Computed values

Q: What does r²SCAN give for GdRu₂P₂ (gadolinium ruthenium phosphide) (No. 139)?
A: The G-modulus is 105 GPa, the E is 259 GPa, the Poisson ratio (ν) is 0.23, the crystallographic density Dx is 8.87 g/cc, the hydrostatic bulk modulus is 155 GPa and the universal anisotropy index A^U is 0.41.

Q: What does r²SCAN give for Ca2Ru2Ga (Immm)?
A: The G-modulus is 39.7 GPa, the E is 104 GPa, the Poisson ratio (ν) is 0.30, the crystallographic density Dx is 5.64 g/cc, the hydrostatic bulk modulus is 81.4 GPa and the universal anisotropy index A^U is 0.60.